Simulation summary

Sb substituting for Si in Sc5Si2Bi (Fmmm) (1 in 8) was studied in PBEsol, where its substitution energy E_sub equals -0.01 eV.
A silicon dopant on an arsenic site in AsP₃ (R3m) (1 in 16) was studied in optPBE-vdW (remark: doubtful: it includes the strain energy of another functional's geometry), where its substitution energy E_sub equals 0.12 eV.
Within PET-OMat-S (machine-learned potential), a zinc dopant on a copper site in Rh₂CuSi (Fm3̄m) (1 in 8) is found to have a substitution energy E_sub of -0.57 eV.
An antimony dopant on a zinc site (next to 3 S and 1 Te) in ordered ZnS₀.₂₅Se₀.₂₅Te₀.₅ (R3m) (1 in 16) was studied in PET-OMat-S (machine-learned potential), where its substitution energy E_sub equals 2.05 eV.
Hg substituting for Ag in Ca2Mg3Ag (P63/mmc) (1 in 6) was studied in PBEsol, where its substitution energy E_sub equals -0.58 eV.
Within r²SCAN+D3(BJ)-ATM, a sulfur dopant on an oxygen site (next to 1 P) in Y₂VPO₈ (I4̄m2) (1 in 24) is found to have a substitution energy E_sub of 4.24 eV.
As substituting for Te (site 1 of 2) in CsLaTe2 (R3m) (1 in 14) was studied in r2SCAN, where its substitution energy E_sub equals 2.40 eV.
Within PBEsol, a sulfur dopant on an arsenic site (next to 4 Ga) in ordered Ga₂.₅Al₁.₅N₃As (P3m1) (1 in 6) is found to have a substitution energy E_sub of -2.35 eV.
Within r2SCAN, a sulfur dopant on an arsenic site (next to 4 In) in ordered In₀.₈₇₅Ga₀.₁₂₅P₀.₅As₀.₅ (Pmm2) (1 in 8) (remark: doubtful) is found to have a substitution energy E_sub of -0.14 eV.
A bismuth dopant on a tellurium site in Cu₂ZnSiS₂Te₂ (Fmm2) (1 in 8) was studied in HSE06, where its substitution energy E_sub equals 1.54 eV.
Pb substituting for Sn in Sn2Ge3Si3 (Amm2) (1 in 8) was studied in optB88-vdW (remark: doubtful: it includes the strain energy of another functional's geometry), where its substitution energy E_sub equals 0.77 eV.
Within GAM, a tantalum dopant on a zirconium site in YZr₂Zn₉ (C2/m) (1 in 6) (remark: doubtful: it includes the strain energy of another functional's geometry) is found to have a substitution energy E_sub of 0.95 eV.
A gold dopant on a rhodium site in ZrRh₃B (Pm3̄m) (1 in 24) was studied in PET-MAD-S 1.6 (machine-learned potential), where its substitution energy E_sub equals 1.64 eV.
Ga substituting for Zn in Mg2ZnS2Se (Cmc21) (1 in 8) was studied in HSE06, where its substitution energy E_sub equals 1.74 eV.
A sodium dopant on an antimony site in Cu₃SbSe₄ (I4̄2m) (1 in 4) was studied in PBEsol, where its substitution energy E_sub equals -0.13 eV.
Cd substituting for Ga (site 2 of 2) in AgGa2Se4 (I-4) (1 in 10) was studied in MACE-MPA-0 (machine-learned potential), where its substitution energy E_sub equals 1.13 eV.
A germanium dopant on a silicon site (site 1 of 2) in Nb₂IrPdSi₂ (Pmc2₁) (1 in 8) was studied in r²SCAN+SOC (remark: doubtful: it includes the strain energy of another functional's geometry), where its substitution energy E_sub equals 0.82 eV.
Within PBEsol, B substituting for C (next to 3 Ge and 1 Si) in Ge3SiC (Cm) (1 in 6) is found to have a substitution energy E_sub of -1.04 eV.
Within HSE06, an indium dopant on a tin site in CdSnS₂ (P4/mmm) (1 in 8) (remark: doubtful: it includes the strain energy of another functional's geometry) is found to have a substitution energy E_sub of -0.24 eV.
A gadolinium dopant on a lanthanum site in LaY₂Ni₄Zn₂ (C2/m) (1 in 4) was studied in MACE-MPA-0 (machine-learned potential), where its substitution energy E_sub equals 0.02 eV.
An antimony dopant on a sulfur site in ordered CuAlS₀.₅Te₁.₅ (C2) (1 in 4) was studied in LDA (remark: doubtful: it includes the strain energy of another functional's geometry), where its substitution energy E_sub equals 2.30 eV.
Within SG4, a zinc dopant on a gold site in δ-AuSn (1 in 16) (remark: doubtful: it includes the strain energy of another functional's geometry) is found to have a substitution energy E_sub of 0.29 eV.
In substituting for Ti in HfTiSe3Te (P21/m) (1 in 4) was studied in rVV10, where its substitution energy E_sub equals 2.40 eV.
P substituting for Te in AgBiTe2 (R-3m) (1 in 14) was studied in PBEsol, where its substitution energy E_sub equals 0.89 eV.
Within AM05, Ag substituting for Pd in MgPt5Pd2 (C2/m) (1 in 8) (remark: doubtful: it includes the strain energy of another functional's geometry) is found to have a substitution energy E_sub of 0.25 eV.
Within HSE06, In substituting for Cd (site 2 of 5) in Cd5ZnS3Te3 (Cm) (1 in 15) (remark: doubtful) is found to have a substitution energy E_sub of 1.22 eV.
Within MS1, Ru substituting for Zr in Al4Zr2C5 (R-3m) (1 in 8) (remark: doubtful: it includes the strain energy of another functional's geometry) is found to have a substitution energy E_sub of 4.15 eV.
A phosphorus dopant on a nitrogen site in In₄NAs₃ (P4̄m2) (1 in 4) was studied in HSE06 (remark: doubtful: it includes the strain energy of another functional's geometry), where its substitution energy E_sub equals -1.85 eV.
An indium dopant on a thallium site (next to 2 At and 4 Br) in Tl₄Br₃At (Cmmm) (1 in 16) was studied in r2SCAN, where its substitution energy E_sub equals 0.50 eV.
Within optPBE-vdW, Pb substituting for Sn in SnGe2As4 (P-42m) (1 in 4) (remark: doubtful: it includes the strain energy of another functional's geometry) is found to have a substitution energy E_sub of 0.57 eV.
Within WC, a lithium dopant on a gold site in Zr₃Au₂Al (Fd3̄m) (1 in 8) (remark: doubtful: it includes the strain energy of another functional's geometry) is found to have a substitution energy E_sub of 1.30 eV.
Within PBEsol, an aluminum dopant on a beryllium site in K₂SrBe₂F₈ (R3̄m) (1 in 8) is found to have a substitution energy E_sub of 3.14 eV.